Q: What does LDA (VWN) give for the (110) surface of ScNi5Al4 (P4/mmm) (6.1 Å film)?
A: The DOS near EF (about ±0.2 eV) is 0.603 states/eV per atom.

Task: estimate the HSEsol result for monoclinic Co2Pt(100) surface (C2/m, monoclinic) (slab thickness = 15.4 Å).
Answer: DOS near EF (about ±0.2 eV) 0.254 states/eV per atom, spin polarization around the Fermi energy -18.10 % and largest single-site spin moment (m_max) 2.324 μB